First-principles data

Q: What does AM05 give for a substitutional Sn impurity at the Sb site (Sn_Sb) (next to 4 Ga and 2 Sb) in Ga3In2Sb5 (F222, No. 22) (site fraction 1/15)?
A: The DOS within ~0.4 eV of EF is 0.410 states/eV per atom.

Task: estimate the r2SCAN+rVV10 result for ScTeI (P3m1, No. 156).
Answer: calculated minimum direct band gap 2.020 eV

Q: What does HISS give for HfMnF6 (R-3, No. 148)?
A: The maximum spin magnetic moment on a single atom is 4.490 μB.

Q: What does PBEsol+D3 give for a (0001) thin film of CuAg3 (film thickness ~9 Å)?
A: The calculated bandgap is 0.00 eV.

Q: What does PBEsol give for InAu8(100) (C2/m, No. 12) (4.3-Å-thick slab) (remark: doubtful)?
A: The DOS within ~0.2 eV of EF is 0.275 states/eV per atom.

Task: estimate the r2SCAN result for CoCrV2 (P4/mmm, No. 123) (remark: doubtful).
Answer: a 2.908 Å and c 5.722 Å

Task: estimate the OFR2 result for Ir8Ti(110) (I4/mmm, No. 139) (23.0-Å-thick slab).
Answer: calculated bandgap 0.00 eV

Q: What does HSE06 give for a (110) thin film of AlGaGe (about 11 Å thick, orientation given in the ordered crystal's axes, with indium in place of the outermost aluminum)?
A: The calculated bandgap is 0.00 eV.

Task: estimate the HSE06 result for the (110) surface of WCu4Al3 (P4/mmm) (3.9 Å film).
Answer: calculated bandgap 0.00 eV

Task: estimate the r2SCAN result for Co5Ge3(10-11) (P6_3/mcm, No. 193) (9.3-Å-thick slab).
Answer: average nearest-neighbor distance 2.347 Å, slab thickness between the outermost nuclei 8.473 Å and minimum atomic pair distance r_min 2.311 Å

Task: estimate the r2SCAN+D3(BJ)-ATM+SOC result for TaTi5N6(010) (C2/m, No. 12) (9.0-Å-thick slab).
Answer: electron work function 2.89 eV

Task: estimate the HSE06 result for a neutral Cu vacancy in CaCu2Al (P63/mmc) (32-atom cell, from the pure elements) (remark: doubtful: it includes the strain energy of another functional's geometry).
Answer: defect formation enthalpy ΔHf 0.91 eV

Q: What does MS-PBEl give for a neutral vanadium-site vacancy (v_V) in Al8Ir4V3 (Pm-3m, No. 221) (vs. pure elements, 30 atoms/cell) (remark: doubtful: it includes the strain energy of another functional's geometry)?
A: The defect formation enthalpy ΔHf is 0.69 eV.

Task: estimate the HSE06 result for the (100) surface of BaHAt (P4/nmm) (7.1 Å film).
Answer: electron affinity 1.49 eV

Q: What does M06-2X give for Chevrel-phase Mo3Te4?
A: The calculated widest DOS gap near the Fermi level EF is 1.466 eV.
When it is measured, the band gap is 0 eV (hR15, a metal, no gap).

Task: estimate the PBEsol result for a substitutional S impurity at the N site (S_N) in Ga2MgGeN4 (I-42m, No. 121) (25% S doping).
Answer: calculated HOMO-LUMO energy gap ΔEHL 0.000 eV